Computed values

wurtzite AlN alloyed with Mg and Sn at 25% and 25% of the cation sites, respectively, zero stress, one Al₂₄Mg₁₂Sn₁₂N₄₈ special quasirandom structure (SQS), single-domain
functional: DFT-r2SCAN
remark: the same calculation in r2SCAN+rVV10 missed its lab check
d33 piezoelectric coefficient: 7.7 pm/V
d31 piezoelectric coefficient: -3.2 pm/V
d15 piezoelectric coefficient: -4.3 pm/V
film piezoelectric modulus d33,f under substrate clamping, along c: 5.53 pm/V

H-covered AlN(0001), reaction SiH4(g) + H* → SiH3* + H2(g) (exchange with a surface group; the molecule's H atom bonds to the surface group's H atom, and the rest of the molecule stays on the surface) at a surface Al atom, H on three top atoms in four, 1.00 nm² cell
functional: transition-state theory on ωB97M-V//r²SCAN+rVV10
remark: not checked against measurements
common logarithm of the barrier-crossing frequency per free site, in s⁻¹, from the gas at 1 Torr and 1100 °C: 1.1
common logarithm of the barrier-crossing frequency per free site, in s⁻¹, from the gas at 1 Torr and 1350 °C: 1.5
common logarithm of the barrier-crossing frequency per free site, in s⁻¹, from the gas at 1 Torr and 1600 °C: 1.9
base-10 logarithm of the rate constant (s⁻¹) at 1100 °C, with the adsorbed state as the initial state: 6.7
base-10 logarithm of the rate constant (s⁻¹) at 1350 °C, with the adsorbed state as the initial state: 7.5
base-10 logarithm of the rate constant (s⁻¹) at 1600 °C, with the adsorbed state as the initial state: 8.1

ordered In₀.₁₂₅Al₀.₈₇₅N (No. 8), magnesium at the aluminum position, chemically ordered alloy, 2a site, 4 N neighbors, mean bond length 1.91 Å
functional: DD-RSH-CAM
remark: this method missed its lab check
(0/1-) CTL above the VBM: 1.12 eV
(0/1-) CTL below the CBM: 4.10 eV

Mo/1H-WSe₂ monolayer with one upper-face Se monovacancy (one Mo atom, no substrate), TS for passing through the sheet
functional: r²SCAN+rVV10
remark: the top is a crossing of two electronic states
z (mid-plane of the sheet = 0): -2.30 Å
Bader charge of Mo: 0.73 e
m_Hirshfeld(Mo): 2.10 Bohr magnetons
net spin magnetization: 2 Bohr magnetons
minimum Mo–Se separation: 2.33 Å
minimum Mo–W separation: 2.54 Å

amorphous Si₃N₄ bearing 4.3 NH₂ groups and 4.3 NH groups per square nanometer, C atom (in C4F5; bonded to 2 C and F; C-C 1.33 to 1.43 Å, C-F 1.37 Å) of reacted hexafluorobutadiene (split into C4F5 (on N) and F (on Si)), coverage = 0.86/nm2
functional: r²SCAN on r²SCAN+rVV10 geometries
remark: one small patch, and a learned potential made the glass; the surface is metastable, as it has a lower form; other products may be lower; less sure, as electrons probably drifted into a level that the hole pulls down
Bader charge on C in the core-hole state, including the charge of the hole: -0.57 e
Bader electron gain ΔN of the adsorbate in response to core ionization (overestimates the transferred charge): 0.20

cyclo-CH₂CH₂CH₂CHCH/RhAl(110) (Al/Rh termination)
functional: rev-vdW-DF2
remark: this method missed its lab check on binding energies
harmonic free energy of adsorption at 10 Pa and 200 °C: 0.13 eV
harmonic free energy of adsorption at 10 Pa and 300 °C: 0.41 eV
harmonic free energy of adsorption at 10 Pa and 400 °C: 0.68 eV

hexagonal gallium nitride, defect pair of boron at the gallium position and a vacancy on the gallium sublattice, charge -1, spin 1, about C1 symmetry, nucleus: Ga with 4 N at 1.92 to 1.99 Å, 3.62 Å from the atom with the most spin
functional: DD-PBE0 on HSE06 geometries
remark: the isotropic part lacks core polarization
⁶⁹Ga isotropic hyperfine coupling: -51.3 MHz
axial hyperfine coupling constant b of ⁶⁹Ga (with A∥ = a + 2b): 0.51 MHz

δ-Ni2Al3 (P-3m1), r2SCAN structure
functional: PBEsol + Boltzmann transport with a constant mean free path
remark: the same calculation in r2SCAN missed its lab check
apparent charge-carrier density from the modulus of the mean Hall constant at 295 K: 2.87 ×10²² cm⁻³
carrier Hall mobility normalised to a mean free path of 1 nm at 295 K: 1.61 cm²/(V s)

cubic yttrium oxide, barium at the yttrium position, Wyckoff 8a site, 6-fold coordinated by O, mean neighbour distance 2.28 Å
functional: DFT-HSE06
remark: not checked against measurements
ZPL energy for electron capture by the 0 charge state: 4.89 eV
relaxation energy for electron capture in charge state 0: 1.33 eV
mean phonon energy of the q → q − 1 electron-capture transition with q = 0: 52 meV
lower limit on the Huang–Rhys factor for electron capture by a center of charge 0: 25.8
classical energy barrier to non-radiative electron capture by the defect in charge state 0: 2.37 eV
emission maximum assuming radiative electron capture by a center of charge 0: 3.56 eV

B-niobium pentoxide, carbon at the oxygen position, 8f Wyckoff site, 2 Nb neighbours, mean distance 1.94 Å
functional: r²SCAN with HSE06 band edges
zero-phonon line energy E_ZPL for capture of a hole by the defect with charge -2: 2.84 eV
dFC (hole capture, initial charge state -2): 0.92 eV
average phonon energy for hole capture in charge state -2: 62 meV
classical hole capture barrier (q = -2): 0.99 eV
free-to-bound emission linewidth at room temperature (hole capture in charge state -2): 0.62 eV

gaseous [AlF3]2
functional: PBE0-D3(BJ)
d_min(Al-F), central atom to ligand: 1.627 Å
maximum Al-F distance between the central atom and its ligands: 1.799 Å
q(Al) of the central atom, IAO: 1.73 e
Bader charge of the central Al atom: 2.59 e
intramolecular distance between the two central atoms: 2.738 Å

polar Pca2₁ phase of ZrO₂ with 6.25 cat.% Yb and compensating vacancies on 1.56% of O sites, zero stress, single Zr₃₀Yb₂O₆₃ SQS, homogeneous polarization switching via the tetragonal phase
functional: r²SCAN+rVV10
remark: not checked against measurements
barrier height for polarization switching: 29.7 meV per formula unit
E_reversed − E_initial (dopants fixed in place): 9.9 meV per formula unit
c-axis spontaneous polarization, half the polarization change on switching: 48.6 μC/cm²

Cu_n cluster (n = 3) adsorbed on a 1T-phase HfS₂ monolayer, most stable configuration found, no reaction with the surface
functional: r²SCAN+rVV10
remark: this method missed its lab check
binding energy per atom relative to isolated adatoms (positive = bound): -0.32 eV
dissociation energy for loss of one atom as an isolated adatom: -0.29 eV
energy per atom above the bulk-metal reference: 1.54 eV
Eb = (E_slab + n E_atom − E_cluster/slab)/n: 2.60 eV

SiO₂/Al₀.₂₅Ga₀.₇₅N system (polar Al₀.₂₅Ga₀.₇₅N orientations), mean line of the regular O atoms inside the amorphous SiO2 in a stack
functional: PBEsol ΔSCF on HSE06 geometries
remark: one small model of the interface
O 1s core-level binding energy with respect to the valence band maximum of Al₀.₂₅Ga₀.₇₅N, calibrated against one experimental line: 530.38 eV

the Σ19 (532)[-111] symmetric tilt grain boundary in fcc Au
functional: DFT-r2SCAN
remark: this method missed its lab check
grain boundary energy per unit area: 0.369 J/m^2
interface excess volume per area: 0.30 Å

the gas-phase reaction Si(CH3)3(N(CH3)2) + Si(OH)(OSiH3)3 → Si(OH)(CH3)3 + Si(OSiH3)3(N(CH3)2), second reactant: a molecular model of a lone silanol; surface modeled: silica
functional: ωB97X-D3(BJ)
activation entropy at 298 K and 1 bar relative to the separated reactants on the singlet surface: -283.0 J/(mol K)
zero-point energy of the singlet transition state relative to the separated reactants: 16.7 kJ/mol

otherwise Cl-covered Si(001)-2×1, reaction SnH4(g) → SnH3* + H* (dissociative adsorption) at the two atoms of one dimer (bare Si and bare Si), 2.36 nm² cell
functional: r²SCAN+rVV10
change in the supercell dipole moment along the outward surface normal from the pre-reaction surface to the TS: 0.52 e Å
Hirshfeld (stockholder) charge of the reacting Sn atom in the transition structure: 0.46 e
Hirshfeld (stockholder) charge of the reacting H atom in the transition structure: -0.07 e
change in the cell's outward dipole (with the products adsorbed, from the surface before the step): 0.13 e Å

CH₃N(CH)CH₂/IrAl(110) with mixed Al/Ir termination
functional: rev-vdW-DF2
shortest interfacial C–Ir bond, adsorbate C to surface Ir: 1.98 Å
largest C-N bond length inside the adsorbate: 1.48 Å

antiperovskite InLa₃N (No. 221), DFT-r2SCAN optimised crystal structure
functional: PBEsol + Boltzmann transport with a constant relaxation time
remark: the same calculation in r2SCAN missed its lab check on Hall coefficients for a constant mean free path; without dispersion, so weakly bound layers or chains may lie too far apart
low-field Hall coefficient R0 at T = 295 K: -0.029 ×10⁻¹⁰ m³/C

a free-standing (100) film of 6 cation layers cut from rutile (P42/mnm) TiO2, in-plane lattice relaxed, with areas as cut, bare
functional: r²SCAN+rVV10
remark: not checked against measurements
⟨q_Bader⟩ of cations in cation layer 1 (surface layer = 1, average of both faces): 2.27 e
⟨q_Bader⟩ of cations in cation layer 2 (surface layer = 1, average of both faces): 2.35 e
⟨q_Bader⟩ of cations in cation layer 3 (surface layer = 1, average of both faces): 2.35 e

elementary step CH₃OH* → CH₃O* + H* over Mo(110) in the presence of 1.7 adsorbed PhEt molecules per nm², 1.75 nm² cell, PhEt: ethylbenzene
functional: RPBE//rev-vdW-DF2
remark: the search may have missed a lower arrangement of the layer; the clean surface's cell may differ in width
transition-state destabilisation relative to the clean surface, both energies referenced to the gas (positive = less stable): 0.34 eV

*BHCl → *BCl + *H over Co(0001)
functional: optB88-vdW//rev-vdW-DF2
remark: not checked against measurements
ΔE_rxn (species adsorbed separately): -0.24 eV

Al in place of one Si atom in the top plane of the Si-terminated C49-TiSi2(021) surface, axes a < c < b
functional: r²SCAN+rVV10 on rescaled rev-vdW-DF2 geometries
remark: the same calculation in rev-vdW-DF2 missed its lab check on pure metals; the real surface would probably be partly covered by its own adatoms; metastable, as the impurity lies lower away from the site
energy to replace one silicon atom with aluminum using the elemental solids as reservoirs: 0.33 eV
E_segr from a like site at 5.4 Å depth to this site (negative if exothermic): 0.03 eV

substrate-free HfO₂ film with a thickness of 8 cation layers, cut parallel to the (001) plane of the polar Pca21 crystal, 2 H₂O added per 26 Å² cell on each of the two surfaces, polar c axis, (+) and (−) faces those of the as-cut slab
functional: HSE06 on r²SCAN+rVV10 geometries
remark: not checked against measurements; the film left that phase as it relaxed, and what it became depends on the search; sensitive to the arrangement of H; the k-mesh can miss a band edge
IE (positive polar face): 5.58 eV
ionization energy of the negative polar surface: 6.03 eV